First-principles data

formula, space group, case, theory, electronic density of states near the Fermi level (within about 0.2 eV) [states/eV per atom]
CoNiSi2, Pmc21, "(010) surface, 11.7 Å film", r²SCAN, 0.449
TaNbO4, "Cm, monoclinic", "isolated sheet, 2 layers", LDA, 0.518
GeIn2Te4, "R-3m, rhombohedral", -, r²SCAN+rVV10, 0.188
AuCu4, R-3m, -, LDA, 0.299